First-principles data

C2H6 on the 2×1 Si(100) surface, each dimer half OH- and half H-terminated, with the OH ends all on one side of the row, coverage 0.85 per nm², intact by r2SCAN+rVV10 (remark: not checked against measurements) => binding energy to the surface (negative if bound) -0.20 eV